r2SCAN-D4//ωB97X-D3(BJ) run on gas-phase dissociative ionization e⁻ + Al(vinyl)2 → Al(vinyl)⁺ + C2H3 + 2 e⁻ (remark: not checked against measurements) finished: thermochemical threshold energy at 0 K = 9.93 eV
B2GP-PLYP-D3(BJ)//ωB97X-D3(BJ) run on gas-phase electron-impact dissociative ionization CF3CHFCHF2 + e⁻ → CHF2CHCF3⁺ (rearranged) + F + 2e⁻, parent molecule: 1,1,1,2,3,3-hexafluoropropane (remark: this method's mean absolute error is over its lab check's limit) finished: thermochemical threshold energy at 0 K = 13.69 eV
PBE0-D3(BJ)//ωB97X-D3(BJ) run on the gas-phase dissociative ionization e⁻ + InI3 → InI2 + I⁺ + 2 e⁻ (remark: not checked against measurements) finished: thermochemical threshold energy at 0 K = 12.90 eV
r2SCAN-D4//ωB97X-D3(BJ) run on gas-phase DEA channel InH2(OH2) + e⁻ → InH2⁻ + H2O (remark: not checked against measurements) finished: thermochemical threshold energy at 0 K = -0.92 eV
PBE0-D3(BJ)//ωB97X-D3(BJ) run on gas-phase dissociative electron attachment e⁻ + Ti(C5Me5)(OMe)3 → Ti(C5Me5)(OMe)2 + OCH3⁻ (remark: not checked against measurements) finished: thermochemical threshold energy at 0 K = 2.08 eV
B2GP-PLYP-D3(BJ)//ωB97X-D3(BJ) run on EI fragmentation Ir(CO)(N2) + e⁻ → [N2]⁺ + Ir(CO) + 2e⁻ (gas phase) (remark: not checked against measurements) finished: thermochemical threshold energy at 0 K = 16.74 eV
PBE0-D3(BJ)//ωB97X-D3(BJ) run on H-atom loss on electron ionization of gaseous OsH3 (products: OsH2⁺ + H + 2 e⁻) (remark: not checked against measurements) finished: thermochemical threshold energy at 0 K = 11.25 eV
CCSD(T)//ωB97X-D3(BJ) run on electron-induced dipolar dissociation of gaseous PBr3 into Br⁻ and PBr2⁺ (remark: not checked against measurements) finished: thermochemical threshold energy at 0 K = 7.66 eV